First-principles data

HSE06 predicts that an interstitial O atom close to the interface between SiO2 and 4H-SiC(11-20) (1.4 Å into the 4H-SiC from interface 1, bonded to 2 Si at charge +2, bonded to 3 Si at charge -2) (remark: one site in one model; includes a wider rearrangement of the stack; its rebonding leaves an atom further out short of a bond; the defect moves or rebonds away from this site; this method missed its lab check) has a U_eff = E(q+1) + E(q−1) − 2E(q) at q = +1 of 1.00 eV and a U_eff = E(q+1) + E(q−1) − 2E(q) at q = 0 of 2.80 eV.